| formula | system | theory | remark | result |
|---|---|---|---|---|
| clean W(110) surface | reaction Hf(NMe2)4 → C8H23HfN4* + H* (by C-H scission; Hf(NMe2)4 = tetrakis(dimethylamido)hafnium) at a full inhibitor layer of pentanenitrile (bound by BuCN → C5H8N* + ½ H2; 2.7 per nm²), in-plane cell area 1.48 nm² | optB88-vdW//r²SCAN+rVV10 | not checked against measurements; a product has no bond to the surface, and might desorb | reaction energy from the separated reactants to the adsorbed products -0.14 eV |
| AlN(0001), with NH2 on three in four of the top Al atoms and NH3 on the rest, carrying the product of N-H* + Ru(dmpd)2 → N-Ru(dmpd)* + Hdmpd | H2 adsorbed, in-plane cell area 1.00 nm² | rev-vdW-DF2//r²SCAN+rVV10 | not checked against measurements; the polar slab has an unscreened field; the precursor's own reaction is doubtful; the reference surface relaxed to a lower form | ΔE_ads for the molecularly adsorbed state (negative = stable) -0.08 eV |
| a-HfO2 with an OH site density of 6.7 sites/nm² | reaction O-H* + Hf(OiPr)4 → O-Hf(OiPr)3* + iPrOH (Hf(OiPr)4 = tetraisopropoxohafnium) at a full inhibitor layer of bis(dimethylamino)dimethylsilane (bound by SiMe2(NMe2)2 + H* → SiC4H12N* + C2H7N; 1.7 per nm²), in-plane cell area 1.19 nm² | ωB97M-V//r²SCAN+rVV10 | not checked against measurements; a surface atom is drawn up, over an unknown barrier; one patch of a glass that a learned potential made | reaction energy from the separated reactants to the adsorbed products -0.53 eV; ΔE_rxn (separated reactants → separated products) 0.37 eV |
| amorphous SiO2 with 4.1 OH per nm² | reaction O-[C5H10F3Si]* + MoCl5 → O-MoCl4* + [C5H10F3Si]Cl at a full inhibitor layer of (dimethylamino)dimethyl(3,3,3-trifluoropropyl)silane (bound by SiMe2(C2H4CF3)(NMe2) + H* → SiC5H10F3* + C2H7N; 2.1 per nm²), 1.45 nm² cell, gas at 10 Pa | transition-state theory on r²SCAN+rVV10 | not checked against measurements; one patch of a glass that a learned potential made; the slab has a lower form; with estimated vibrations | log10 of the site-normalised net rate (s⁻¹) at 250 °C, parallel reactions not considered -16.8; log10 of the site-normalised net rate (s⁻¹) at 400 °C, parallel reactions not considered -13.2; log10 of the site-normalised net rate (s⁻¹) at 550 °C, parallel reactions not considered -10.9 |
| clean TiN(100) | bis(ethylcyclopentadienyl)ruthenium adsorbed on a full inhibitor layer of 1-octanethiol (bound by OctSH → C8H17S* + ½ H2; 5.6 per nm²), less one molecule per cell,, in-plane cell area 1.78 nm² | rev-vdW-DF2//r²SCAN+rVV10 | not checked against measurements; the reference layer relaxed to a lower form | ΔE_ads for the molecularly adsorbed state (negative = stable) -0.52 eV |
| clean Ru(0001) surface | reaction Ru(EtCp)2 → C14H17Ru* + H* (by C-H scission; Ru(EtCp)2 = bis(ethylcyclopentadienyl)ruthenium) at a full inhibitor layer of p-toluidine (bound by toluidine → C7H8N* + ½ H2; 1.9 per nm²), less one molecule per cell,, A = 1.57 nm², P = 10 Pa | transition-state theory on r²SCAN+rVV10 | not checked against measurements; a higher saddle may lie on the way; with estimated vibrations | Arrhenius activation energy E_a with the adsorbed state as initial state, T = 250 °C 1.11 eV; log10 of the prefactor of the reaction from the adsorbed state in s⁻¹ at 250 °C 13.1; log10 of the forward rate constant from the adsorbed state (s⁻¹) at 250 °C 2.4; log10 of the backward rate constant (s⁻¹) at 250 °C 4.8; log10 of the reaction probability at 250 °C 0.0 |
| bare Cu(111) | reaction Ru(EtCp)2 → Ru(EtCp)* + EtCp* (Ru(EtCp)2 = bis(ethylcyclopentadienyl)ruthenium) at a full inhibitor layer of butylsilane (bound by SiH3(nBu) → SiC4H11* + ½ H2; 6.1 per nm²), less one molecule per cell,, 1.48 nm² cell, gas at 10 Pa | transition-state theory on optB88-vdW//r²SCAN+rVV10 | not checked against measurements; a surface atom is drawn up, over an unknown barrier; from a constrained structure, not a true saddle; its electronic state is in doubt; with estimated vibrations | log10 of the forward rate constant from the adsorbed state (s⁻¹) at 250 °C -33.8 |